Crystal	Symmetry	Functional	Result
Nb5FeRu10B4	P4/m	r²SCAN	magnetic moment per atom 0.0 μB/atom
TaNi3Al2	P4/mmm	r²SCAN	G-modulus 73.2 GPa; E 195 GPa; ν 0.33; theoretical density 9.12 g/cm^3; B 194 GPa; elastic anisotropy index Aᵁ 2.7
ScTiNb	P4/nmm	r²SCAN	magnetic moment per atom 0.0 μB/atom
Sr2MgPd4Ga3	P-4m2	r²SCAN	CIELAB lightness 86; color coordinate a* -2; CIE b* 13; chroma C* 13